First-principles data

Crystal & Case & Functional & Remark & Result \\
\hline
Ce-substituted wurtzite ZnO (cation-site fraction 4.17%) with compensating cation vacancies (cation-site fraction 4.17%) & stress-free, single Zn$_{44}$Ce$_2$O$_{48}$ special quasirandom structure, lowest-barrier path found without constraints for polarization reversal in 48 formula units & HSE06 on r2SCAN+rVV10 geometries & not checked against measurements & switching barrier 48.4 meV per formula unit \\
HfO$_2$:(Ca,Nb) in the polar Pca2₁ phase, on 3.12% and 6.25% of cation sites respectively & stress-free, single Hf$_{29}$Nb$_2$CaO$_{64}$ special quasirandom structure, lowest-barrier path found without constraints for polarization reversal in 32 formula units & GGA-PBEsol & not checked against measurements & switching barrier 55.6 meV per formula unit \\
Hf$_{0.5}$Zr$_{0.5}$O$_2$:(Si,Ce) in the polar Pca2₁ phase, on 3.12% and 3.12% of cation sites respectively & zero stress, single Hf$_{15}$Zr$_{15}$SiCeO$_{64}$ SQS cell, homogeneous polarization switching with polar and spacer layers interchanged & GGA-PBEsol & not checked against measurements; another path to the same state is lower & switching barrier 78.8 meV per formula unit \\
gadolinium-doped Hf$_{0.5}$Zr$_{0.5}$O$_2$ in the polar Pca2_1 phase, Gd on 12.5% of cation sites with compensating V_O on 3.12% of O sites & (111) film under +2% biaxial strain, one quasirandom Hf$_{14}$Zr$_{14}$Gd$_4$O$_{62}$ supercell, lowest of the unconstrained polarization-reversal paths found, 32 f.u. reversed & r²SCAN & not checked against measurements; the polar phase is strongly distorted & switching barrier 51.9 meV per formula unit \\
(Mg, Ti)-codoped w-AlN with Mg on 8.33% and Ti on 8.33% of cation sites & (0001) film under +2% biaxial strain, one quasirandom Al$_{40}$Mg$_4$Ti$_4$N$_{48}$ supercell, lowest of the unconstrained polarization-reversal paths found, 48 f.u. reversed & r²SCAN & not checked against measurements & switching barrier 69.5 meV per formula unit \\
(Zn, Mo)-codoped w-GaN with Zn on 37.5% and Mo on 12.5% of cation sites & stress-free, single Ga$_{24}$Zn$_{18}$Mo$_6$N$_{48}$ special quasirandom structure, lowest-barrier path found without constraints for polarization reversal in 48 formula units & r2SCAN+rVV10 & not checked against measurements; a structure wasn't relaxed in its final electronic state; a structure has almost no gap, so the k-mesh may be too coarse; sensitive to the k-mesh or electronic state & switching barrier 81.9 meV per formula unit \\
erbium-doped HfO$_2$ in the polar Pca2_1 phase, Er on 6.25% of cation sites with compensating V_O on 1.56% of O sites & biaxially strained (+2%) (111) film, single Hf$_{30}$Er$_2$O$_{63}$ SQS, coherent polarization reversal, O-crossing path through Pbcm (cation planes traversed) & DFT-LDA & not checked against measurements & switching barrier 175.8 meV per formula unit; energy of the reversed state relative to the start, with the dopants left in place -3.4 meV per formula unit; spontaneous polarization (half the charge switched along c) 69.6 μC/cm² \\
magnesium-doped Hf$_{0.25}$Zr$_{0.75}$O$_2$ in the polar Pca2_1 phase, Mg on 3.12% of cation sites with compensating V_O on 1.56% of O sites & zero stress, single Zr$_{24}$Hf$_7$MgO$_{63}$ SQS cell, homogeneous polarization switching with polar and spacer layers interchanged & r²SCAN & not checked against measurements & switching barrier 46.2 meV per formula unit; energy of the reversed state relative to the start, with the dopants left in place 17.5 meV per formula unit; spontaneous polarization (half the charge switched along c) 48.1 μC/cm² \\
(Mg, Ti)-codoped w-AlN with Mg on 16.7% and Ti on 16.7% of cation sites & (0001) film under 0% biaxial strain, one quasirandom Al$_{32}$Mg$_8$Ti$_8$N$_{48}$ supercell, lowest of the unconstrained polarization-reversal paths found, 48 f.u. reversed & r2SCAN+rVV10 & not checked against measurements & switching barrier 68.6 meV per formula unit \\
strontium-doped Hf$_{0.5}$Zr$_{0.5}$O$_2$ in the polar Pca2_1 phase, Sr on 3.12% of cation sites with compensating V_O on 1.56% of O sites & (001) film, 0% biaxial strain, Zr$_{16}$Hf$_{15}$SrO$_{63}$ SQS cell, homogeneous polarization switching with polar and spacer layers interchanged & r2SCAN+rVV10 & not checked against measurements & switching barrier 59.3 meV per formula unit; energy of the reversed state relative to the start, with the dopants left in place 20.5 meV per formula unit; spontaneous polarization (half the charge switched along c) 49.2 μC/cm² \\
strontium-doped Hf$_{0.75}$Zr$_{0.25}$O$_2$ in the polar Pca2_1 phase, Sr on 6.25% of cation sites with compensating V_O on 3.12% of O sites & zero stress, single Hf$_{23}$Zr$_7$Sr$_2$O$_{62}$ SQS cell, homogeneous polarization switching with polar and spacer layers interchanged & r²SCAN & not checked against measurements & switching barrier 61.5 meV per formula unit; energy of the reversed state relative to the start, with the dopants left in place 52.8 meV per formula unit; spontaneous polarization (half the charge switched along c) 43.3 μC/cm² \\
Zr-substituted wurtzite AlN (cation-site fraction 6.25%) with compensating cation vacancies (cation-site fraction 2.08%) & (0001) film under -1% biaxial strain, one quasirandom Al$_{44}$Zr$_3$N$_{48}$ supercell, lowest of the unconstrained polarization-reversal paths found, 48 f.u. reversed & DFT-LDA & not checked against measurements & switching barrier 78.6 meV per formula unit \\
(Mg, Zr)-codoped w-GaN with Mg on 8.33% and Zr on 8.33% of cation sites & (0001) film with ε$_{xx}$ = ε$_{yy}$ = -2% in the film plane, one Ga$_{40}$Mg$_4$Zr$_4$N$_{48}$ SQS supercell, all dipoles reversed together via the layered hexagonal structure & r²SCAN & not checked against measurements & switching barrier 530.5 meV per formula unit; energy of the reversed state relative to the start, with the dopants left in place 4.0 meV per formula unit; spontaneous polarization (half the charge switched along c) 134.5 μC/cm² \\
(Mg, Ge)-codoped w-AlN with Mg on 25% and Ge on 25% of cation sites & stress-free, single Al$_{24}$Mg$_{12}$Ge$_{12}$N$_{48}$ special quasirandom structure, collective polarization reversal through the hexagonal-BN-like intermediate & HSE06 on r2SCAN+rVV10 geometries & not checked against measurements & switching barrier 269.2 meV per formula unit \\
yttrium-doped HfO$_2$ in the polar Pca2_1 phase, Y on 12.5% of cation sites with compensating V_O on 3.12% of O sites & (001) film, +2% biaxial strain, Hf$_{28}$Y$_4$O$_{62}$ SQS cell, homogeneous polarization switching with polar and spacer layers interchanged & r2SCAN+rVV10 & not checked against measurements & switching barrier 43.0 meV per formula unit; energy of the reversed state relative to the start, with the dopants left in place 28.9 meV per formula unit; spontaneous polarization (half the charge switched along c) 38.9 μC/cm² \\
wurtzite Zn0.67Mg0.33O with Se on 4.17% of the anion sites & stress-free, one quasi-random Zn32Mg16O46Se2 cell, lowest unconstrained path found for polarization reversal in 48 formula units & GGA-PBEsol & not checked against measurements & switching barrier 51.5 meV per formula unit \\
wurtzite polymorph of Al$_{0.67}$Sc$_{0.33}$N with P substituting for 4.17 of every 100 anions & stress-free, single Al$_{32}$Sc$_{16}$P$_2$N$_{46}$ special quasirandom structure, lowest-barrier path found without constraints for polarization reversal in 48 formula units & GGA-PBEsol & not checked against measurements & switching barrier 62.7 meV per formula unit \\
(Ga, Y)-codoped w-AlN with Ga on 12.5% and Y on 12.5% of cation sites & stress-free, single Al$_{36}$Ga$_6$Y$_6$N$_{48}$ special quasirandom structure, lowest-barrier path found without constraints for polarization reversal in 48 formula units & GGA-PBEsol & not checked against measurements & switching barrier 70.2 meV per formula unit \\
HfO$_2$:(Al,W) in the polar Pca2₁ phase, on 6.25% and 3.12% of cation sites respectively & zero stress, single Hf$_{29}$Al$_2$WO$_{64}$ SQS, homogeneous polarization switching via Pbcm, O ions crossing the cation planes & r2SCAN+rVV10 & not checked against measurements & switching barrier 165.9 meV per formula unit; energy of the reversed state relative to the start, with the dopants left in place 10.4 meV per formula unit; spontaneous polarization (half the charge switched along c) 77.0 μC/cm² \\
wurtzite GaN with Sr on 4.17% of the cation sites and Zr on 4.17% of the cation sites & stress-free, one quasi-random Ga44Sr2Zr2N48 cell, uniform polarization reversal through the layered hexagonal structure & r2SCAN+rVV10 & not checked against measurements & switching barrier 428.3 meV per formula unit; energy of the reversed state relative to the start, with the dopants left in place 7.0 meV per formula unit; spontaneous polarization (half the charge switched along c) 128.6 μC/cm² \\
wurtzite AlN with Ga on 16.7% of the cation sites and Gd on 16.7% of the cation sites & stress-free, one quasi-random Al32Ga8Gd8N48 cell, lowest unconstrained path found for polarization reversal in 48 formula units & r2SCAN+rVV10 & not checked against measurements & switching barrier 69.4 meV per formula unit \\
wurtzite GaN with Ca on 8.33% of the cation sites and Zr on 8.33% of the cation sites & (0001) film at -2% biaxial strain, one quasi-random Ga40Ca4Zr4N48 cell, lowest unconstrained path found for polarization reversal in 48 formula units & GGA-PBEsol & not checked against measurements & switching barrier 96.0 meV per formula unit \\
zinc-doped Hf$_{0.5}$Zr$_{0.5}$O$_2$ in the polar Pca2_1 phase, Zn on 3.12% of cation sites with compensating V_O on 1.56% of O sites & biaxially strained (+2%) (111) film, single Zr$_{16}$Hf$_{15}$ZnO$_{63}$ SQS, coherent polarization reversal, O-crossing path through Pbcm (cation planes traversed) & HSE06 on r2SCAN+rVV10 geometries & not checked against measurements & switching barrier 179.7 meV per formula unit \\
(Ca, Si)-codoped w-AlN with Ca on 16.7% and Si on 16.7% of cation sites & (0001) film under 0% biaxial strain, one quasirandom Al$_{32}$Ca$_8$Si$_8$N$_{48}$ supercell, lowest of the unconstrained polarization-reversal paths found, 48 f.u. reversed & GGA-PBEsol & not checked against measurements & switching barrier 63.6 meV per formula unit \\